## F adlayer on θ-CuAl₂(101) (Al/Cu termination), slab cell with a surface area of 1.41 nm²
rev-vdW-DF2 results
remark: not checked against measurements; lies above a mixture of thinner and denser layers in rev-vdW-DF2
average formation energy per adsorbate with respect to F₂ gas, 4.3 adsorbates/nm²: -4.20 eV

## η2-CuAl(001) (Al/Cu-terminated, axes b < c < a) with an adlayer of H atoms, slab cell with a surface area of 1.23 nm²
rev-vdW-DF2 results
remark: not checked against measurements
average formation energy per adsorbate with respect to H₂ gas, 0.8 adsorbates/nm²: -0.21 eV
average formation energy per adsorbate with respect to H₂ gas, 4.1 adsorbates/nm²: -0.06 eV
average formation energy per adsorbate with respect to H₂ gas, 6.5 adsorbates/nm²: -0.02 eV
average formation energy per adsorbate with respect to H₂ gas, 8.1 adsorbates/nm²: -0.01 eV

## D0₂₃-ZrAl₃(110) (Al-terminated) with an adlayer of C atoms, slab cell with a surface area of 1.47 nm²
r2SCAN+rVV10//rev-vdW-DF2 results
remark: not checked against measurements; the surface itself rearranges; lies above a mixture of thinner and denser layers in rev-vdW-DF2
mean formation energy per adsorbate at 4.1 per nm², against CH₄(g) and H₂(g): 2.38 eV
mean formation energy per adsorbate at 6.1 per nm², against CH₄(g) and H₂(g): 2.13 eV

## SiCl on Ti₅Si₃(0001) with mixed Si/Ti termination, slab cell with a surface area of 1.44 nm²
RPBE//rev-vdW-DF2 results
remark: not checked against measurements; at best metastable in rev-vdW-DF2; lies above a mixture of thinner and denser layers in rev-vdW-DF2
adlayer energy of formation normalized per adsorbate, 4.2 adsorbates per nm², reference gases SiH₄, HCl and H₂: -0.88 eV

## adlayer of atomic Ni on Ni/Si-terminated NiSi(010) (axes b < a < c), slab cell with a surface area of 1.16 nm²
optB88-vdW//rev-vdW-DF2 results
remark: not checked against measurements; the surface itself rearranges; may be far too high, as forms that rebuild the surface were set aside
mean energy of formation per adsorbate from Ni(s) at 17.3 per nm²: -0.07 eV

## an adlayer of BH on Rh(100), 1.16 nm² cell
RPBE//rev-vdW-DF2 results
mean formation energy per adsorbate at 0.9 per nm², against BH₃(g) and H₂(g): -2.07 eV
mean formation energy per adsorbate at 2.6 per nm², against BH₃(g) and H₂(g): -2.02 eV
mean formation energy per adsorbate at 5.2 per nm², against BH₃(g) and H₂(g): -1.98 eV
mean formation energy per adsorbate at 7.7 per nm², against BH₃(g) and H₂(g): -1.92 eV
mean formation energy per adsorbate at 10.3 per nm², against BH₃(g) and H₂(g): -1.82 eV
mean formation energy per adsorbate at 13.8 per nm², against BH₃(g) and H₂(g): -1.72 eV